Calculations on the Ga<sub>Ge</sub>-S<sub>Ge</sub> associate in diamond-cubic germanium [Fd-3m] (at the measured lattice, charge 0, spin 1/2, about C3v symmetry, nucleus: Ge with 4 Ge at 2.45 Å, 7.94 Å from the atom with the most spin, mean of 6 alike) with DD-PBE0 on HSE06 geometries (remark: the cell is far too small for this state; sensitive to the k-mesh) yield a local spin population from Voronoi analysis of 0.009 electrons.

With HSE, we obtain for interstitial H near the interface of Si3N4 on GaN(1-100) (0.8 Å into the amorphous Si3N4 from interface 2, bonded to 1 N at charge +1, bonded to 1 Ga + 1 Si at charge -1) (remark: one site in one model; one charge is only metastable; this method missed its lab check; includes rebonding) a ΔQ (+1/-1) of 5.9 amu^½ Å.

Calculations on the gas-phase protolysis ScCp2Cl + N2H4 → Sc(NH2NH)Cp2 + HCl with ωB97X-D3(BJ) yield a change in entropy from reactants to products at 298 K and 1 bar of -33.6 J/(mol K) and a zero-point energy correction to the reaction enthalpy of -13.7 kJ mol⁻¹.

Calculations on Mo<sub>Zn</sub> in MgSe<sub>8</sub>Zn<sub>7</sub> [F-43m] (ordered compound, not a random alloy, Wyckoff site 4b, 4 × Se at d<sub>avg</sub> = 2.47 Å) with HSE yield a distance between Mo and its nearest neighbor Se in the -1 charge state of 2.62 Å and a displacement of Mo from the lattice site in charge state -1 of 0.11 Å.

With PBE0-D3(BJ)//ωB97X-D3(BJ), we obtain for the product complex of the gas-phase ligand exchange Pt(MeCp)(CH3)3 + Al(C2H5)3 → Pt(C2H5)(MeCp)(CH3)2 + Al(C2H5)2(CH3) (spin singlet) (remark: not checked against measurements) a ΔH_298 with respect to the isolated reactants of -34.3 kJ mol⁻¹.

Calculations on a C atom (in C11H10Co2O5; bonded to O and Co) of the adsorbed product of the step CCTBA → CO* + C11H10Co2O5* (CCTBA dissociates at its Co-C bond) on pristine copper (111) substrate (1.14 nm⁻² coverage) with r2SCAN+rVV10 (remark: the product may have lower forms) yield a r(C-O) of 1.14 Å, a r(C-Co) of 1.76 Å and a z coordinate relative to the highest non-hydrogen atom of the slab without adsorbate of 3.4 Å.

Calculations on antipolar orthorhombic (Pbca) HfO2 with Al on 6.25% of the cation sites and H on 3.12% of the anion sites (stress-free, one quasi-random Hf30Al2O62H2 cell) with HSE06 on r2SCAN+rVV10 geometries (remark: not checked against measurements) yield a calculated band gap (counting any defect levels) of 5.85 eV.

Calculations on O-deficient, Ga-doped monoclinic ZrO<sub>2</sub> (P21/c), 12.5% of cation sites holding Ga and 3.12% of O sites empty for charge neutrality (in-plane cell vectors of the polar phase's (111) plane scaled by 0% biaxial strain, own orientation of lowest energy, one special quasi-random Zr<sub>28</sub>Ga<sub>4</sub>O<sub>62</sub> cell) with HSE06 on r2SCAN+rVV10 geometries (remark: not checked against measurements; the polar phase is strongly distorted; the monoclinic phase is strongly distorted) yield a highest occupied level relative to that of the polar Pca2_1 film, aligned at the anions of -0.10 eV and a conduction band minimum relative to that of the polar Pca21 film (aligned at the anions) of -0.22 eV.

Calculations on an In-site vacancy near the interface of HfO<sub>2</sub> atop In-terminated InAs(001) (InAs side of interface 2 between the lower cation-terminated InAs(001) surface and HfO<sub>2</sub>, depth 0.2 Å, site bonded to 2 As and 3 O) with HSE (remark: one site in one model; one charge is only metastable; includes a wider rearrangement of the stack; the carrier is trapped on other atoms nearby; the defect moves or rebonds away from this site; not converged with the cell's size; this method missed its lab check; includes rebonding) yield an E<sub>T</sub>,vert(0→+1) − E<sub>V</sub>(InAs) of 0.28 eV, an ionic relaxation energy in charge state +1 after a vertical transition from charge state 0 of 1.10 eV and a ΔQ (+1/0) of 18.1 amu^½ Å.

With r²SCAN, we obtain for interstitial O at the threading mixed (a+c) dislocation in AlN (aluminium nitride) [P6<sub>3</sub>mc] (1/3⟨11-23⟩ dislocation on (1-100), line parallel to [0001], energetically preferred core among those found, defect–defect distance along the line 10.0 Å) (remark: not checked against measurements) a charge transition level ε(+1/0) at the dislocation core, relative to the bulk VBM of 1.20 eV, a charge transition level ε(0/-2) at the dislocation core, relative to the bulk VBM of 2.43 eV, a Fermi level above the bulk VBM at which the defect in the bulk changes between charge states +2 and 0 of 1.23 eV and a Fermi level above the bulk VBM at which the defect in the bulk changes between charge states 0 and -2 of 2.70 eV.

Calculations on CHOH adsorbed on Ir(111) precovered with 1.2 (EtCp) per nm² (1.61 nm² cell) with r2SCAN+rVV10//rev-vdW-DF2 (remark: the same calculation in rev-vdW-DF2 missed its lab check on clean surfaces; the clean surface's cell may differ in width) yield an E<sub>ads</sub> − E<sub>ads</sub>(clean surface), positive if weaker of 0.14 eV.

Calculations on S on Si's site next to interstitial Ni in diamond cubic Si [Fd-3m] (charge +1, spin 1/2, about C1 symmetry, nucleus: Ni with 1 S at 2.22 Å and 5 Si at 2.28 to 2.57 Å, part of the defect and with the most spin) with PBEsol on HSE06 geometries yield a local spin population from Voronoi analysis of 0.156 electrons.